Calculated properties

We ran DFT (r2SCAN) on C4MoSc2Ta [R-3m, No. 166] and found that its magnetization M is 0.00 μB per atom. When In3PSe3Sn [P3m1, No. 156] is calculated with rev-vdW-DF2, the magnetization M is 0.00 μB per atom. We ran r²SCAN+rVV10 on InGaCl6 [P312] and found that its magnetization M is 0.00 μB per atom. When MgOsSi [P4/nmm, No. 129] is calculated with DFT (r2SCAN), the magnetization M is 0.00 μB per atom. When BiTl [Pm-3m, No. 221] is calculated with r²SCAN+rVV10, the magnetization M is 0.00 μB per atom. We ran DFT (r2SCAN) on ScZrC2 [R-3m] and found that its magnetization M is 0.00 μB per atom. When O7SbSm3 [Amm2, No. 38] is calculated with DFT (r2SCAN) (remark: 4f moments left out), the magnetization M is 0.00 μB per atom. We ran r²SCAN+rVV10 on Cs2F4O2Os [I4/mmm, No. 139] and found that its magnetization M is 0.00 μB per atom.